With DFT (r2SCAN), we obtain for a neutral Cd interstitial in MgCd2ZnSe4 (P-42m) (32-atom cell, from the pure elements) a formation energy of 2.56 eV.
Calculations on Ga substituting for Zr in Co2ZrSi2 (I4/mmm) (1 in 5) with PET-MAD-S 1.6 (machine-learned potential) yield a substitution energy of 3.88 eV.